DFT results

Within LDA, TiRuIr2O8 [Imm2] (remark: doubtful: it includes the strain energy of another functional's geometry) is found to have a mixing energy relative to RuIrO4 and TiIrO4 in the I41md structure of 17.10 meV atom⁻¹.